Simulation summary

compound, symmetry, case, method, remark, result, experimental value
Sc3BTl, "Pm-3m, no. 221", -, PBEsol, "doubtful: differences from other cells or methods may come from unequal k-meshes, smearings or other settings", bulk modulus K 83 GPa, -
rhombohedral FeBiO3, "R3c, no. 161", "biaxial ε_∥ = +2.25%, (0001) plane", HSE06, -, theoretical smallest valence-to-conduction band gap at the same k-point 3.212 eV; largest single-site spin moment (m_max) 4.126 Bohr magnetons, "unstrained FeBiO3 (perovskite, R3c): ordered moment = 3.7 μB (for Fe, neutron diffraction)"
Pd2PtCoSi4, "Pm, no. 6", uniaxial [001] strain of -0.75%, revPBE, -, "near-Fermi-level density of states (DOS, window half-width ≈ 0.2 eV) 0.266 states/eV per atom", -
In3GaP4, Cmmm, -, PBE, -, "near-Fermi-level density of states (DOS, window half-width ≈ 0.2 eV) 0.532 states/eV per atom", -